DFT results

| compound | space group | system | method | remark | DOS within ~0.2 eV of E$_F$ [states/eV per atom] | ⟨v$_F$⟩ [10⁵ m/s] |
|---|---|---|---|---|---|---|
| Mo-Fe-Ga compound MoFeGa | I4mm, no. 107 | +3.6% strain applied along the [001] axis | r2SCAN | doubtful | 0.704 | 3.097 |